{"formula": "Zr5Ga3S", "sg": "P63/mcm", "xc": "r²SCAN", "interband ε2 at 3 eV": 13, "interband ε2 at 5 eV": 12}